First-principles data

We ran HSE on a substitutional S impurity at the O site adjacent to the F interstitial in alpha-quartz O2Si (charge 0, spin 1/2, about C1 symmetry, nucleus: Si with 3 O at 1.60 to 1.61 Å and 1 S at 2.09 Å, 2.09 Å from the atom with the most spin) (remark: the isotropic part lacks core polarization) and found that its smallest-magnitude principal value of the ²⁹Si hyperfine tensor is 26.2 MHz, its ²⁹Si principal hyperfine coupling constant (intermediate in magnitude) is 27.6 MHz and its ²⁹Si A-tensor eigenvalue of greatest magnitude is 28.4 MHz.
We ran HSE on a substitutional Mg impurity at the Si site adjacent to Si on the C site in 4H-CSi (4H polytype, charge +3, spin 1/2, on the quasi-cubic site of C and the quasi-cubic site of Si, about Cs symmetry, nucleus: Si with 4 C at 1.88 to 1.93 Å, 2.93 Å from the atom with the most spin) (remark: the isotropic part lacks core polarization) and found that its smallest-magnitude principal value of the ²⁹Si hyperfine tensor is -18.5 MHz, its ²⁹Si principal hyperfine coupling constant (intermediate in magnitude) is -19.2 MHz and its ²⁹Si A-tensor eigenvalue of greatest magnitude is -24.5 MHz.